Computed values

At the r2SCAN + harmonic transition-state theory level, an O vacancy near the interface of amorphous La2O3 on amorphous SiO2 (0.8 Å into the amorphous La2O3 from interface 2, total charge +1, reaction: H in the O vacancy → the vacancy + H on a nearby anion) (remark: one path at one site in one model; only H's modes are counted; no tunnelling; not checked against measurements) shows a kinetic isotope effect on the forward rate, hydrogen over deuterium (at 125 °C) of 2.2, a kinetic isotope effect on the forward rate, hydrogen over deuterium (at 400 °C) of 1.7, a kinetic isotope effect on the reverse rate, hydrogen over deuterium (at 125 °C) of 3.9 and a kinetic isotope effect on the reverse rate, hydrogen over deuterium (at 400 °C) of 2.3.
At the r2SCAN + harmonic transition-state theory level, a Ge dangling bond back-bonded to three Ge atoms near the GeO<sub>2</sub>/Ge(001) interface (0.9 Å into the Ge from interface 1, total charge 0, reaction: Ge• + HCl → Ge-Cl + H) (remark: one path at one site in one model; an end point may not be fully relaxed; may include a change elsewhere in the stack; only H's modes are counted; no tunnelling; not checked against measurements) shows a kinetic isotope effect on the forward rate, hydrogen over deuterium (at 125 °C) of 3.7, a kinetic isotope effect on the forward rate, hydrogen over deuterium (at 400 °C) of 2.2, a kinetic isotope effect on the reverse rate, hydrogen over deuterium (at 125 °C) of 1.4 and a kinetic isotope effect on the reverse rate, hydrogen over deuterium (at 400 °C) of 1.4.
According to r2SCAN + harmonic transition-state theory, an O vacancy near the interface of Al2O3 on In-terminated InP(001) (0.1 Å into the amorphous Al2O3 from interface 1, the upper cation-terminated (001) face of InP against Al2O3, total charge 0, reaction: the O vacancy + H2 → 2 H on its cations) (remark: one path at one site in one model; only H's modes are counted; no tunnelling; not checked against measurements) has a kinetic isotope effect on the forward rate, hydrogen over deuterium (at 125 °C) of 3.4 and a kinetic isotope effect on the forward rate, hydrogen over deuterium (at 400 °C) of 2.5.
At the r2SCAN + harmonic transition-state theory level, missing O atom near the interface of amorphous Hf<sub>0.5</sub>Zr<sub>0.5</sub>O<sub>2</sub> with amorphous SiO<sub>2</sub> (0.8 Å into the amorphous SiO2 from interface 1, total charge +1, reaction: H in the O vacancy → the vacancy + H on a nearby anion) (remark: one path at one site in one model; only H's modes are counted; no tunnelling; not checked against measurements) shows a kinetic isotope effect on the forward rate, hydrogen over deuterium (at 125 °C) of 2.6, a kinetic isotope effect on the forward rate, hydrogen over deuterium (at 400 °C) of 1.9, a kinetic isotope effect on the reverse rate, hydrogen over deuterium (at 125 °C) of 4.3 and a kinetic isotope effect on the reverse rate, hydrogen over deuterium (at 400 °C) of 2.5.
At the r2SCAN + harmonic transition-state theory level, an N vacancy near the interface of Al2O3 on Al0.25Ga0.75N(0001) (0.9 Å into the Al0.25Ga0.75N from interface 2, the N face, (000-1), of Al0.25Ga0.75N against Al2O3, total charge +2, reaction: H in the N vacancy → the vacancy + H on a nearby anion) (remark: one path at one site in one model; only H's modes are counted; no tunnelling; not checked against measurements) shows a kinetic isotope effect on the forward rate, hydrogen over deuterium (at 125 °C) of 1.3 and a kinetic isotope effect on the forward rate, hydrogen over deuterium (at 400 °C) of 1.4.
According to r2SCAN + harmonic transition-state theory, a regular Al-O bond near the interface of amorphous Al2O3 on β-Ga2O3(-201) (1.1 Å into the amorphous Al2O3 from interface 2, total charge 0, reaction: Al-O + H2 → Al-H + H-O) (remark: one path at one site in one model; only H's modes are counted, with one too many at the saddle; no tunnelling; not checked against measurements) has a kinetic isotope effect on the forward rate, hydrogen over deuterium (at 125 °C) of 1.3 and a kinetic isotope effect on the forward rate, hydrogen over deuterium (at 400 °C) of 1.3.
According to r2SCAN + harmonic transition-state theory, a dangling bond on an As atom back-bonded to two Ga atoms close to the As-terminated GaAs(001)/Al<sub>2</sub>O<sub>3</sub> interface (0.7 Å into the GaAs from interface 1, the upper As-terminated (001) face of GaAs against Al2O3, total charge 0, reaction: As-H → bare As + H on a nearby anion) (remark: one path at one site in one model; only H's modes are counted; no tunnelling; not checked against measurements) has a kinetic isotope effect on the forward rate, hydrogen over deuterium (at 125 °C) of 2.1, a kinetic isotope effect on the forward rate, hydrogen over deuterium (at 400 °C) of 1.7, a kinetic isotope effect on the reverse rate, hydrogen over deuterium (at 125 °C) of 3.7 and a kinetic isotope effect on the reverse rate, hydrogen over deuterium (at 400 °C) of 2.2.
According to r2SCAN + harmonic transition-state theory, an N dangling bond (backed by two Si) near the interface of nitrided SiO2 on Si(110) (0.3 Å into the amorphous SiO2 from interface 2, total charge 0, reaction: N-H → bare N + H on a nearby anion) (remark: one path at one site in one model; only H's modes are counted, with one too many at the saddle; no tunnelling; not checked against measurements) has a kinetic isotope effect on the forward rate, hydrogen over deuterium (at 125 °C) of 2.1 and a kinetic isotope effect on the forward rate, hydrogen over deuterium (at 400 °C) of 1.5.
At the r2SCAN+rVV10 + harmonic transition-state theory level, an O-Hf2 dangling bond near the amorphous-HfO<sub>2</sub>/monolayer-WS<sub>2</sub> heterointerface (1.2 Å into the amorphous HfO2 from interface 1, total charge 0, reaction: O-H + H′2 → O-H′ + HH′) (remark: one path at one site in one model; only H's modes are counted; no tunnelling; not checked against measurements) shows a kinetic isotope effect on the forward rate, hydrogen over deuterium (at 125 °C) of 2.4, a kinetic isotope effect on the forward rate, hydrogen over deuterium (at 400 °C) of 2.1, a kinetic isotope effect on the reverse rate, hydrogen over deuterium (at 125 °C) of 2.4 and a kinetic isotope effect on the reverse rate, hydrogen over deuterium (at 400 °C) of 2.1.
According to r2SCAN + harmonic transition-state theory, a Si dangling orbital (•Si≡Ge2O) in the near-interface region of HfO<sub>2</sub>/SiO<sub>2</sub> on (001)-oriented Si<sub>0.75</sub>Ge<sub>0.25</sub> strained to the Si lattice (0.4 Å into the Si0.75Ge0.25 from interface 4, the lower (001) face of Si0.75Ge0.25 against SiO2, total charge +1, reaction: Si-H → H in one of that atom's back bonds) (remark: one path at one site in one model; a carrier stays in the bands, so the reacting atoms have another charge; only H's modes are counted; no tunnelling; the same calculation in HSE06 missed its lab check) has a kinetic isotope effect on the forward rate, hydrogen over deuterium (at 125 °C) of 1.8 and a kinetic isotope effect on the forward rate, hydrogen over deuterium (at 400 °C) of 1.6.
According to r2SCAN + harmonic transition-state theory, an O vacancy near the interface of amorphous La2O3 on amorphous HfO2 (2.3 Å into the amorphous La2O3 from interface 1, total charge +1, reaction: H in the O vacancy → the vacancy + H on a nearby anion) (remark: one path at one site in one model; only H's modes are counted; no tunnelling; not checked against measurements) has a kinetic isotope effect on the forward rate, hydrogen over deuterium (at 125 °C) of 1.4, a kinetic isotope effect on the forward rate, hydrogen over deuterium (at 400 °C) of 1.4, a kinetic isotope effect on the reverse rate, hydrogen over deuterium (at 125 °C) of 3.4 and a kinetic isotope effect on the reverse rate, hydrogen over deuterium (at 400 °C) of 2.1.